Formula  Space group  Case  Functional  Remark  Highest-frequency Γ mode without LO–TO splitting [cm^-1]
CuIn  P6$_3$/mmc  +1.5% uniaxial strain along [1-100]  PBEsol  doubtful: the k-mesh, or the interpolation on it, may be too coarse; without LO-TO splitting  246
As$_2$Se$_3$  C2/m  -3% uniaxial strain along [100]  rVV10  without LO-TO splitting  225